Sc₂InGaO₆ (space group R3, no. 146), neutral scandium vacancy (site 1 of 2), 40 atoms per supercell, pure elements as reference
functional: DFT-PBE
remark: doubtful: it includes the strain energy of another functional's geometry
ΔEf: 13.09 eV

GeSiO₄ (space group P2₁/c, no. 14), neutral silicon vacancy, 36 atoms per supercell, pure elements as reference
functional: MACE-MPA-0 (machine-learned potential)
ΔEf: 13.53 eV

Sn3GeO8 (space group Pmmm), neutral O vacancy (site 1 of 4), 24-atom cell, from the pure elements
functional: DFT-PBE
remark: doubtful: it includes the strain energy of another functional's geometry
ΔEf: 3.89 eV

Cs₂LiGaF₆ (space group P-3m1, no. 164), neutral cesium vacancy, 30 atoms per supercell, pure elements as reference
functional: SevenNet-l3i5+D3(BJ) (machine-learned potential)
ΔEf: 5.15 eV

Pb₃SiC₂, neutral silicon vacancy in a sheet, 24 atoms per supercell, pure elements as reference
functional: MACE-MPA-0 (machine-learned potential)
ΔEf: 1.22 eV

boron phosphide (space group P-6m2, no. 187), neutral boron self-interstitial, supercell of 36 atoms, under phosphorus-rich conditions
functional: DFT (LDA)
remark: doubtful: it includes the strain energy of another functional's geometry
ΔEf: 1.56 eV

CdZnSiO₄ (space group I2₁2₁2₁, no. 24), neutral cadmium vacancy, 28 atoms per supercell, pure elements as reference
functional: DFT-PBEsol
ΔEf: 5.43 eV

WMoS₂Te₂ (space group P3m1, no. 156), neutral tungsten-on-molybdenum antisite, 24 atoms per supercell, pure elements as reference
functional: PBE+D3(BJ)
ΔEf: 0.39 eV

Ge₅Si₇ (space group P1, no. 1), neutral germanium vacancy (site 4 of 5), supercell of 24 atoms, under germanium-rich conditions
functional: AM05
remark: doubtful: it includes the strain energy of another functional's geometry
ΔEf: 2.56 eV

W₂PtCuAl₈ (space group P4/mmm, no. 123), neutral tungsten vacancy (next to 8 Al and 2 Pt), 24 atoms per supercell, pure elements as reference
functional: PW91
remark: doubtful: it includes the strain energy of another functional's geometry
ΔEf: 2.11 eV

MgPbO₂ (space group P4/nmm, no. 129), neutral lead vacancy, 32 atoms per supercell, pure elements as reference
functional: revPBE
remark: doubtful: it includes the strain energy of another functional's geometry
ΔEf: 4.41 eV

HfZr₂SnS₈ (space group C2/m, no. 12), neutral sulfur self-interstitial, 24 atoms per supercell, pure elements as reference
functional: DFT-PBEsol
remark: doubtful: it includes the strain energy of another functional's geometry
ΔEf: 0.07 eV

tetragonal TlInSe2 (space group I4/mcm), neutral Se vacancy, 32-atom cell, from the pure elements
functional: DFT-r2SCAN
remark: doubtful: it includes the strain energy of another functional's geometry
ΔEf: 2.18 eV

MoReS₄ (space group Pmma, no. 51), neutral rhenium-on-molybdenum antisite, 24 atoms per supercell, pure elements as reference
functional: DFT (LDA)
remark: doubtful: it includes the strain energy of another functional's geometry
ΔEf: 1.69 eV

Nb4C3N (space group Fmm2), neutral C vacancy (site 1 of 2), 24-atom cell, from the pure elements
functional: SCAN
remark: doubtful: it includes the strain energy of another functional's geometry
ΔEf: 0.98 eV

TiMo (space group Cmmm, no. 65), neutral molybdenum vacancy, supercell of 32 atoms, under titanium-rich conditions
functional: r²SCAN+D3(BJ)-ATM
remark: doubtful: it includes the strain energy of another functional's geometry
ΔEf: 3.01 eV

Y2ScAlN4 (space group P2/m), neutral N vacancy (next to 1 Al, 2 Sc and 3 Y), 32-atom cell, from the pure elements
functional: MACE-MPA-0 (machine-learned potential)
ΔEf: 2.90 eV

pyrite-type rhodium ditelluride, neutral tellurium vacancy, supercell of 24 atoms, under tellurium-rich conditions
functional: PET-MAD-S 1.6 (machine-learned potential)
ΔEf: 1.38 eV

Ga2AlAs3 (space group P3m1), neutral Al vacancy, 24-atom cell, from the pure elements
functional: RPBE+D3
remark: doubtful: it includes the strain energy of another functional's geometry
ΔEf: 3.59 eV

ZrAl3-type Pd3Tl (space group I4/mmm), neutral Tl-on-Pd antisite (site 3 of 3), 32-atom cell, Pd-rich
functional: DFT-r2SCAN
ΔEf: 1.54 eV

In₇PAs₆ (space group R3, no. 146), neutral indium vacancy (site 1 of 3), 28 atoms per supercell, pure elements as reference
functional: DFT (LDA)
remark: doubtful: it includes the strain energy of another functional's geometry
ΔEf: 3.96 eV

Ge₅SiN₈ (space group I-4, no. 82), neutral germanium vacancy (site 2 of 2), 28 atoms per supercell, pure elements as reference
functional: RPBE
remark: doubtful: it includes the strain energy of another functional's geometry
ΔEf: 7.16 eV

AgFeGa4Se8 (space group C2), neutral Se vacancy (site 2 of 4), 28-atom cell, from the pure elements
functional: PET-OMat-S (machine-learned potential)
ΔEf: 1.86 eV

YScSi₂O₇ (space group C2, no. 5), neutral silicon vacancy, 33 atoms per supercell, pure elements as reference
functional: DFT-PBEsol
remark: doubtful: the run may have ended in a false, metastable or unconverged electronic or spin state
ΔEf: 15.67 eV